Simulation summary

KCd4Sb3 (P4/mmm, #123) by LC-ωPBE -> calculated E_g 4.14 eV
Hf3C2P (P-3m1, #164) by HSE06 -> calculated E_g 0.00 eV
Hg4SSe3 (P-4m2) by HSE06 -> calculated E_g 0.00 eV
InAl3As2SbP (Pm, #6) by HSE06 -> calculated E_g 1.24 eV
ScIn2GaN4 (C2/m), +3% biaxial strain in the (010) plane by DD-RSH-CAM -> calculated E_g 1.50 eV
InTeI (P-1, #2) by N12-SX -> calculated E_g 1.61 eV
Bi4Sb2S3 (P-3m1, #164), +0.75% biaxial strain in the (0001) plane by DD-r²SCANH -> calculated E_g 0.66 eV
Mg6CdO7 (I4/mmm, #139) by v2-sregTM -> calculated E_g 1.70 eV